First-principles data

| Crystal | Case | Functional | Remark | Result |
|---|---|---|---|---|
| pristine TiN(100) | reaction [CH3O]* + Hf(NMe2)4 → NMe2* + [CH3O]Hf(NMe2)3 (Hf(NMe2)4 = tetrakis(dimethylamido)hafnium) at a full inhibitor layer of trimethoxy(propyl)silane (bound by Si(nPr)(OMe)3 → SiC5H13O2* + CH3O*; 1.7 per nm²), less one molecule per cell,, surface cell area 1.78 nm², p = 10 Pa | transition-state theory on optB88-vdW//r2SCAN+rVV10 | not checked against measurements; from a constrained structure, not a true saddle; its electronic state is in doubt; the constraint may raise the top; the products lie above the transition state; with estimated vibrations | Arrhenius parameter E_a for the rate constant from the adsorbed state at 250 °C 0.44 eV; base-10 logarithm of the unimolecular rate constant from the adsorbed state in s⁻¹ at 250 °C 3.5; log10 of the reaction probability at 250 °C -4.3 |
| amorphous HfO2 with 6.7 OH per nm² | reaction O-H* + Ti(NMe2)4 → O-Ti(NMe2)3* + HNMe2 (Ti(NMe2)4 = tetrakis(dimethylamido)titanium), 1.19 nm² cell, gas at 10 Pa | transition-state theory on ωB97M-V//r2SCAN+rVV10 | r2SCAN+rVV10 missed its lab check on sticking probabilities; includes a rearrangement of the surface; one patch of a glass that a learned potential made; other bonds change too | Arrhenius parameter E_a for the rate constant from the adsorbed state at 250 °C 0.15 eV; base-10 logarithm of the unimolecular rate constant from the adsorbed state in s⁻¹ at 250 °C 11.1 |
| SiOCH, modeled as methylated amorphous SiO2 with 2.8 Si-CH3 and 1.4 OH per nm² | reaction Ru(tmm)(CO)3 → Ru(tmm)(CO)2* + CO (Ru(tmm)(CO)3 = tricarbonyl(trimethylenemethane)ruthenium) at a full inhibitor layer of benzoic acid (bound by PhCOOH + OH* → C7H5O2* + H2O; 0.7 per nm²), surface cell area 1.45 nm², p = 10 Pa | transition-state theory on ωB97M-V//r2SCAN+rVV10 | not checked against measurements; one patch of a glass that a learned potential made; the slab may have a lower form; with estimated vibrations | Arrhenius parameter E_a for the rate constant from the adsorbed state at 250 °C 1.53 eV; base-10 logarithm of the unimolecular rate constant from the adsorbed state in s⁻¹ at 250 °C -1.6; base-10 logarithm of the reverse rate coefficient in s⁻¹ at 250 °C 7.8; Arrhenius activation energy of the gaseous product's desorption step, 250 °C 0.31 eV; 250 °C desorption rate constant of the gaseous product, as log10(k/s⁻¹) 11.0; log10 of the reaction probability at 250 °C -14.0 |
| a-Al2O3 with a surface OH coverage of 7.2 per nm² | reaction [C5H7O2]* + Mo(C6H6)2 → [C5H7O2]Mo(C6H6)* + C6H6 at a full inhibitor layer of acetylacetone (enol) (bound by Hacac + OH* → C5H7O2* + H2O; 3.6 per nm²), less one molecule per cell,, surface cell area 1.11 nm², p = 10 Pa | transition-state theory on HSE06-D3(BJ)//r2SCAN+rVV10 | not checked against measurements; a lower path may exist; an unconfirmed saddle; one patch of a glass that a learned potential made; the slab has a lower form; with estimated vibrations | Arrhenius parameter E_a for the rate constant from the adsorbed state at 250 °C 2.56 eV; base-10 logarithm of the unimolecular rate constant from the adsorbed state in s⁻¹ at 250 °C -11.2; base-10 logarithm of the reverse rate coefficient in s⁻¹ at 250 °C -1.3 |
| clean (111) surface of copper | reaction HfCp(NMe2)3 → C11H22HfN3* + H* (by C-H scission; HfCp(NMe2)3 = (cyclopentadienyl)tris(dimethylamido)hafnium) at a full inhibitor layer of butyl(dimethylamino)dimethylsilane (bound by SiMe2(nBu)(NMe2) → SiC8H20N* + ½ H2; 1.3 per nm²), less one molecule per cell,, surface cell area 1.48 nm², p = 10 Pa | transition-state theory on rev-vdW-DF2//r2SCAN+rVV10 | not checked against measurements; with estimated vibrations | Arrhenius parameter E_a for the rate constant from the adsorbed state at 250 °C 0.55 eV; base-10 logarithm of the unimolecular rate constant from the adsorbed state in s⁻¹ at 250 °C 7.4; base-10 logarithm of the reverse rate coefficient in s⁻¹ at 250 °C 11.4; log10 of the reaction probability at 250 °C -2.5 |
| non-crystalline Si3N4 with 4.3 surface NH2 and 4.3 surface NH per square nanometer | reaction N-H* + MoO2(acac)2 → N-MoO2(acac)* + Hacac (MoO2(acac)2 = bis(acetylacetonato)dioxomolybdenum) at a full inhibitor layer of acetylacetone (enol) (bound by Hacac + NH2* → C5H7O2* + NH3; 3.4 per nm²), less one molecule per cell,, surface cell area 1.16 nm², p = 10 Pa | transition-state theory on optB88-vdW//r2SCAN+rVV10 | not checked against measurements; crowded by its periodic images; its edge-sharing tetrahedra may be unusually reactive; one patch of a glass that a learned potential made; the slab has a lower form; with estimated vibrations | Arrhenius parameter E_a for the rate constant from the adsorbed state at 250 °C 1.97 eV; base-10 logarithm of the unimolecular rate constant from the adsorbed state in s⁻¹ at 250 °C -7.3 |
| clean (0001) surface of ruthenium | reaction C5H14NSi* + H2 → SiMe3(NMe2) + H* at a full inhibitor layer of (dimethylamino)trimethylsilane (bound by SiMe3(NMe2) → SiC5H14N* + ½ H2; 1.9 per nm²), surface cell area 1.57 nm², p = 10 Pa | transition-state theory on rev-vdW-DF2//r2SCAN+rVV10 | r2SCAN+rVV10 missed its lab check on layers' densities and losses; a barrierless path may exist; includes a rearrangement of the surface; the adsorbed molecule has a nearly broken bond | Arrhenius parameter E_a for the rate constant from the adsorbed state at 250 °C 0.12 eV; base-10 logarithm of the unimolecular rate constant from the adsorbed state in s⁻¹ at 250 °C 11.9 |
| bare W(110) | reaction MoOF4 → MoF4* + O* at a full inhibitor layer of acetylacetone (enol) (bound by Hacac → C5H7O2* + ½ H2; 2.7 per nm²), less one molecule per cell,, 1.48 nm² cell, gas at 10 Pa | transition-state theory on rev-vdW-DF2//r2SCAN+rVV10 | not checked against measurements; its electronic state is in doubt; with estimated vibrations | Arrhenius parameter E_a for the rate constant from the adsorbed state at 400 °C 0.36 eV; base-10 logarithm of the unimolecular rate constant from the adsorbed state in s⁻¹ at 400 °C 10.6; base-10 logarithm of the reverse rate coefficient in s⁻¹ at 400 °C 6.2; log10 of the reaction probability at 400 °C 0.0 |
| Si(110), with one H on each top Si atom | reaction Si-H* + B2H6 → Si-B2H5* + H2, 1.25 nm² cell, gas at 10 Pa | transition-state theory on HSE06-D3(BJ)//r2SCAN+rVV10 | r2SCAN+rVV10 missed its lab check on sticking probabilities; a lower path may exist | Arrhenius parameter E_a for the rate constant from the adsorbed state at 250 °C 1.60 eV; base-10 logarithm of the unimolecular rate constant from the adsorbed state in s⁻¹ at 250 °C -3.8; base-10 logarithm of the reverse rate coefficient in s⁻¹ at 250 °C 8.3; log10 of the reaction probability at 250 °C -16.9 |